First-principles data

1. GeIrMn₂ in I4/mmm, tetragonal: r²SCAN density 10.99 g/cc, E_coh 4.65 eV atom⁻¹, N(E_F) 0.391 per eV per atom
2. jervisite (NaO₆ScSi₂): r²SCAN electronic part of the relative permittivity at the r²SCAN level 2.95
3. SiTaV (001) surface in I4/mmm, tetragonal: r²SCAN γ_surf 2.46 J/m^2
4. AsCaLi in Pnma, orthorhombic: an optimally tuned hybrid (PBE-based) tuned percentage of short-range HF exchange 30.6 %, spread of the Wannier function used for tuning 3.28 Å²
5. H₆HfLiOs₂ in Fm-3m, cubic: r²SCAN shear modulus of elasticity 34 GPa, elastic modulus (E) 95 GPa
6. C₄CuK₃ in Ibam, orthorhombic: DD-r2SCANH with spin-orbit coupling energy by which the lowest direct gap exceeds the band gap with the DD-r2SCANH functional 0.04 eV
7. F₃Mn in C2/c, monoclinic: HSE06 maximum magnetic moment on an individual atom 3.27 μ_B, saturation magnetization 0.85 T, lowest energy among non-FM spin configurations, referenced to FM 0.0 meV per magnetic atom [observed: ordered moment = 4 μB (monoclinic, for Mn, neutron diffraction)]
8. F₂V in Pbca, orthorhombic: r2SCAN+U+rVV10 density 3.89 g/cc, energy above the convex hull of competing phases 42 meV/atom [observed: F2V (tetragonal, P42/mnm): density = 3960 kg/m³]
9. CrF₆Mo in R-3, rhombohedral: r²SCAN maximum magnetic moment on an individual atom 2.34 μ_B, saturation magnetization 0.00 T, lowest energy among non-FM spin configurations, referenced to FM -11 meV per magnetic atom
10. cubic BH₄K in F-43m, cubic: DD-r2SCANH energy by which the lowest direct gap exceeds the band gap with the DD-r2SCANH functional 0.27 eV
11. MnOs in Pnma, orthorhombic, double counting: fixed, kelvin: 600: PBEsol+DMFT at 600 K with a fixed double counting minimum of the magnetic-ion character at the VBM and at the CBM (DMFT, 0 if gapless or if the gap is set by a wide band) 0.0 %
12. BaMg₃N₄Ti in Cm, monoclinic: r²SCAN bulk modulus B 114 GPa